Formula  Space group  Case  Functional  Computed band gap [eV]
Cu2FeSn  Amm2  at 2 GPa  DFT (PBE)  0.00